{"compound": "O1-NiO2", "space_group": "P-3m1", "system": "Ta substituting for Ni, 1 in 9", "method": "r2SCAN+D3(BJ)", "remark": "doubtful", "calculated widest gap near the Fermi level [eV]": 1.078}